r²SCAN gives F-43m GaP containing 3.9×10²⁰ cm⁻³ of C_P defects (1.56% of P sites) (periodic array of neutral dopants, at the undoped r2SCAN lattice, no spin-orbit coupling) (remark: not checked against measurements) a valence band maximum relative to the Fermi level of 0.134 eV and a CBM position above E_F of 1.984 eV.

PBE0-D3(BJ)/SMD//B3LYP-D4 predicts that Si–O bond cleavage in the low-k organosilicate cluster model Si(OSiH3)(CH3)2–OSiH3 by OH⁻ with N(CH3)4⁺ in aqueous solution (3 further explicit waters, etchant at 1 mol/L, its parts already together, associative path) (remark: this method missed its lab check) has a Δ‡G at 25 °C (greatest increase from the reactants or any preceding local minimum) of 64.2 kJ/mol and a log10 of the Eyring rate constant per bond (s⁻¹) at 25 °C and 1 M preassociated etchant of 1.5.

r²SCAN gives a substrate-free layer, 1.16 nm thick, parallel to the (110) plane of tetragonal ditantalum silicide in I4/mcm (11 atomic layers, both faces Ta-terminated and cut 0.75 Å above the next Si layer, 300 K, current along [001]) (remark: not checked against measurements) a ballistic conductance per unit width of 10.1 G₀/nm, a ballistic conductance per unit area of 0.674 ×10¹⁵ S/m², a ballistic conductance per area normalized to the bulk value of 1.30 and a σ/σ_bulk in the constant relaxation time approximation with τ = τ_bulk of 1.13.

LC-ωPBE-D3(BJ)/SMD//B3LYP-D4 gives the aqueous cleavage of the Ge-Ge bond of Ge(GeH3)(OH)2-GeH3 (a cluster model of germanium) by water (no further explicit waters, etchant at 1 mol/L, direct path with no adduct) (remark: this method missed its lab check; ωB97M-V's barriers for Ge and SiGe are far above those from measured etch rates) a Δ‡G at 25 °C (greatest increase from the reactants or any preceding local minimum) of 182.5 kJ/mol and a log10 of the Eyring rate constant per bond (s⁻¹) in pure water at 25 °C of -19.2.

r²SCAN predicts that interstitial hydrogen in amorphous indium tungsten oxide (In:W = 5:1) (charge -1, with H bonded to In at 1.86 Å, In at 2.03 Å, and 2.59 Å from the nearest O) (remark: a learned potential made the glass; this method's wavenumbers just missed their lab check) has a highest H vibrational frequency in the harmonic approximation of 1375 cm⁻¹ and a Bader charge on H of -0.43 e.

LDA predicts that rock-salt-structured SrO with Sr-site Mg substitution (1 in 16 f.u.) (stress-free) (remark: not checked against measurements) has a mixing energy relative to 0.937 rock-salt SrO + 0.063 rock-salt MgO of 92.6 meV per formula unit.

PBEsol ΔSCF on r²SCAN+rVV10 geometries predicts that a surface O atom (bonded to 3 Zr, and to Ti of the adsorbate; 0.9 Å below the adsorbate-free surface's top heavy atom) beside intact adsorbed Ti(NMe2)4 on surface-hydroxylated m-ZrO2(-111) (4.5 OH_br/nm²) (coverage 0.75 per nm²) (remark: its lab check passed, but had no case like this; a bond of the surface opens) has a BE(O 1s) relative to E_vac of the surface prior to adsorption (single-line experimental calibration) of 534.33 eV and an O 1s chemical shift referenced to the substrate's own O 1s line of -0.50 eV.

PBE0-D3(BJ)/SMD//B3LYP-D4 gives Si-H oxidation of Si(OH)3-H by ClO⁻(aq) (3 further explicit waters, etchant at 1 mol/L, multistep oxidation) (remark: this method missed its lab check; the change with temperature is unreliable; only the oxidant's O transfer was searched, and its Cl transfer may be much faster) a log₁₀(k_TST/s⁻¹) per bond (80 °C, [etchant] = 1 M) of 2.7.

PBEsol gives the band of the C-H stretch of CH3 bonded to N (the higher in wavenumber of 2 such; one mode per cell) at the reacting site after the step Hf(NEtMe)4 → Hf(NEtMe)3* + NEtMe* on Ge(100)-p(2×2) (clean, buckled dimers) (1.3 nm² cell) (remark: not checked against measurements; another conformer than in r2SCAN+rVV10; the product may have lower forms) an infrared intensity per cell for polarization perpendicular to the surface of 0.6 km/mol.

RPBE//rev-vdW-DF2 gives CH3CH2OH adsorbed on Mo(110) precovered with 2.3 (Cp) per nm² (1.75 nm² cell) (remark: the same calculation in rev-vdW-DF2 missed its lab check on clean surfaces) an E_ad (negative = bound) of 0.36 eV.

LAK with a full core hole on r²SCAN geometries predicts that an O atom (neighbours Ga at 1.87 Å (which has 4 O), Zn at 1.89 Å (4 O), In at 2.06 Å (5 O); 3.23 Å from the defect) at an O vacancy (charge 0; the missing O was bonded to 1 Ga and 3 Zn; nearest metals Zn at 1.7 Å, Ga at 1.8 Å, Zn at 2.2 Å, Zn at 3.3 Å and Zn at 3.5 Å) in amorphous InGaZnO4 of low density (5.53 g/cm³) (1 eV broadening, energy scale calibrated to ZnO's measured peak) (remark: such values missed their lab check; a learned potential made the glass) has a leading-edge position of the O K-edge XAS at σ_abs = 0.25 Mb of 531.36 eV, an O K-edge XAS centroid (528–548 eV) of 538.63 eV, an E_peak (O K-edge XAS, peak 1 of 4) of 534.9 eV, an O K-edge absorption peak energy (2nd of 4 peaks) of 536.9 eV, an O K-edge XANES peak position (peak 3 of 4) of 538.6 eV and an E_peak (O K-edge XAS, peak 4 of 4) of 544.6 eV.

HSE06 on r²SCAN geometries predicts that a Ga atom (bonded to 4 O; to 5 O without the defect; 2.76 Å from the defect) at an O vacancy holding two H (charge +2; as one H on metal and a hydroxyl; the missing O was bonded to 1 In, 1 Ga and 1 Zn; nearest metals Zn at 1.9 Å, Ga at 1.9 Å, In at 2.3 Å, Ga at 3.3 Å and In at 3.7 Å) in amorphous In-Ga-Zn-O (In:Ga:Zn = 3:2:1) (remark: such values missed their lab check; a learned potential made the glass; the sign means little, as η is near 1) has a ⁷¹Ga quadrupolar coupling constant C_Q of -13.8 MHz.